Calculated properties

2H-NbLiS2 (P63/mmc, no. 194), neutral lithium on the niobium site, 32-atom cell | PBE (remark: doubtful) | net spin magnetic moment per cell 0.373 μB | maximum spin magnetic moment on a single atom 0.067 μB
pyrite FeS2, neutral iron monovacancy, 24-atom cell | RPBE | net spin magnetic moment per cell 1.988 μB | maximum spin magnetic moment on a single atom 0.302 μB
orthorhombic ZrHf3O8 (Pmm2, no. 25), bismuth on the hafnium site (site 1 of 2), 1 in 6 | PBEsol | net spin magnetic moment per cell 0.966 μB | maximum spin magnetic moment on a single atom 0.120 μB
α-CdSO4 (Pmn21, no. 31), silver on the cadmium site, 1 in 4 | PBE+D3 (remark: doubtful) | net spin magnetic moment per cell 0.333 μB | maximum spin magnetic moment on a single atom 0.164 μB
CuCrO2 (C2/m), In substituting for Cr, 1 in 8 | PBEsol | net spin magnetic moment per cell 3 μB | maximum spin magnetic moment on a single atom 2.707 μB
WMo3Te8 (P-6m2), neutral Te vacancy (site 4 of 4), 36-atom cell | r2SCAN | net spin magnetic moment per cell 2 μB | maximum spin magnetic moment on a single atom 0.621 μB
monoclinic Al2GaBAs4 (Pm, no. 6), neutral arsenic monovacancy (site 2 of 4), 32-atom cell | r2SCAN | net spin magnetic moment per cell 0.996 μB | maximum spin magnetic moment on a single atom 0.278 μB
rhombohedral TaLaBa2O6 (R-3, no. 148), neutral interstitial tantalum, 30-atom cell | r²SCAN+D3(BJ) | net spin magnetic moment per cell 1 μB | maximum spin magnetic moment on a single atom 0.178 μB
tausonite (TiSrO3), niobium on the titanium site, 1 in 7 | PBEsol (remark: doubtful) | net spin magnetic moment per cell 0.172 μB | maximum spin magnetic moment on a single atom 0.023 μB
beta-Ge3N4 (P63/m), neutral N vacancy (site 2 of 2), 28-atom cell | HSEsol (remark: doubtful) | net spin magnetic moment per cell 0.250 μB | maximum spin magnetic moment on a single atom 0.037 μB
monoclinic HfO2 (P21/c), Nb substituting for Hf, 12.5% Nb | PBE | net spin magnetic moment per cell 0.999 μB | maximum spin magnetic moment on a single atom 0.698 μB
orthorhombic GaIn3P2As2 (Amm2, no. 38), neutral arsenic on the indium site (site 1 of 2), 32-atom cell | PBE | net spin magnetic moment per cell 0.000 μB | maximum spin magnetic moment on a single atom 0.000 μB